| Compound | Symmetry | System | Method | Lattice thermal conductivity (κl) along [100] [W/(m·K)] | κ_lat (b axis) [W/(m·K)] | κ_lat (c axis) [W/(m·K)] |
|---|---|---|---|---|---|---|
| NiGa2CrO6 | C2/c | at a temperature of 600 K | r²SCAN+U | 6.9 | 7.1 | 11 |